Calculated properties

[LC-ωPBE] Zn8S2TeSe5 (No. 6) (remark: doubtful: it includes the strain energy of another functional's geometry): ΔH_mix relative to Zn4STe3 (R3m) and Zn4SSe3 (R3m) = 9.056 meV/atom